First-principles data

| Compound | Space group | Case | Method | Remark | Result |
|---|---|---|---|---|---|
| gamma TiAl | - | -3% strain along [001], no Poisson relaxation | r2SCAN meta-GGA | - | density of states within about 0.2 eV of the Fermi energy 0.796 states/eV per atom; Fermi-surface average of v_F 4.091 10⁵ m/s; strain-induced change in total energy 8.376 meV per atom; uniaxial stress (tension positive) -5.583 GPa |
| IrPt2Sn | P4/mmm, no. 123 | - | PET-OMat-S (machine-learned potential) | - | wavenumber of the lowest-lying optical phonon at the Brillouin zone centre (negative if imaginary) 87.22 cm⁻¹ |
| Be3Sb2 | P-3m1 | - | DFT-LDA | - | density of states within about 0.2 eV of the Fermi energy 0.200 states/eV per atom |
| HfRhPdZn | I-4m2 | - | HSE06 hybrid DFT | - | enthalpy of formation -0.9 eV/atom |
| CdHg2Zn3Te6 | Pmm2, no. 25 | - | PBE0-1/3 | - | computed band-gap energy 2.3 eV |
| ordered MgS0.5Se0.5 | R-3m, no. 166 | under 2.5 GPa | r2SCAN meta-GGA | - | volume per atom 18 A^3/atom |
| B-V2O5 | - | (010)-plane biaxial strain: +1.5% | r2SCAN meta-GGA | - | distance from oxygen to the furthest atom in its first coordination sphere 1.795 Å; lattice strain perpendicular to the (010) planes -1.126 % |
| Ni5Al3 | Cmmm, no. 65 | (010)-plane biaxial strain: +1% | CHGNet 0.3.0 (machine-learned potential) | doubtful: it relaxed to a cell whose proportions differ from the given one's by over 8% | volume per atom 12 A^3/atom |